First-principles data

Crystal, Symmetry, Theory, Remark, top zone-centre optical mode [1/cm]
IrPd₅, #187, PET-MAD-S 1.6 (machine-learned potential), without LO-TO splitting, 217
B₄PAsSb₂, #160, PET-MAD-S 1.6 (machine-learned potential), without LO-TO splitting, 773
Co2PtNi2, R-3m, EAM (force field), without LO-TO splitting, 301
Ti₂Ru₃Ga, #123, PET-OMat-S (machine-learned potential), without LO-TO splitting, 328